Computed values

an O vacancy near the interface of amorphous ZrO2 on amorphous Al2O3, 1.8 Å into the amorphous ZrO2 from interface 1 by TASK (remark: one site in one model; the glass itself may hold the carrier; the same calculation in HSE06 missed its lab check) => ε(+1/0) − E_VBM, a-ZrO2 4.16 eV